Calculations on Ti3Nb intermetallic (#38) with DFT (r2SCAN) yield a cell volume per atom of 17.5 Å³/atom.

With r2SCAN+U, we obtain for copper manganese oxide (CuMn2O6) (#162) a closest Mn–O contact distance of 1.87 Å and a closest Cu–O contact distance of 2.00 Å.

With r2SCAN+rVV10, we obtain for BaMgBr4 (I41/a) a Ba-site Vzz of -1.18 ×10²¹ V/m², an asymmetry parameter of the electric field gradient at Ba of 0.00, an absolute value of eQV_zz/h at the barium nucleus of 6.76 MHz, a highest-frequency Ba NQR line of 3.38 MHz, a Mg-site Vzz of 0.61 ×10²¹ V/m² and an asymmetry parameter of the electric field gradient at Mg of 0.00.

Calculations on thulium yttrium silver telluride (TmYAg2Te4) (#35) with r2SCAN+rVV10 yield a cell volume per atom of 28.8 Å³/atom.